DFT results

Within HSE06, Na substituting for Si in YSi2 in P6/mmm (4.17% Na) is found to have an average DOS within approximately ±0.4 eV of the Fermi level of 0.402 states/eV per atom.
Within PET-OMAD-S (machine-learned potential), neutral antisite rhodium on the tungsten sublattice (Rh(W)) in Rh₅W in No. 189 (36-atom cell, Rh-rich) is found to have a formation energy of -0.1 eV.
Within mBEEF, a 2D form of Ti₂Hf₃S₄Se₆ in No. 8 (1 layer) is found to have an electron affinity of 5.6 eV.
Within r²SCAN, the (0001) surface of Fe2Co2Al in R-3m (8.3 Å film) is found to have a calculated Eg of 0.0 eV.
Within r2SCAN+SOC, a calcium atom occupying a cadmium lattice site (Ca(Cd)) in CdCN₂ in No. 166 (1 in 13) is found to have a calculated largest gap near EF of 2.837 eV and a calculated HOMO-LUMO gap of 2.837 eV.
Within r²SCAN, BiCu₃Se₄ in No. 31 is found to have a calculated Eg of 0.0 eV.
Within PBEsol, Ga₂V₄BC in No. 6 is found to have a calculated Eg of 0.0 eV.
Within PBEsol, neutral antisite aluminum on the phosphorus sublattice (Al(P)) (site 2 of 5) in AlB₆P₅As₂ in No. 8 (42-atom cell) is found to have an average DOS within approximately ±0.4 eV of the Fermi level of 0.113 states/eV per atom.